Formula  Symmetry  System  Method  Theoretical band gap [eV]
orthorhombic RhCoCuAl3  Amm2  (010)-oriented surface, d_slab = 4.1 Å  HSE  0.00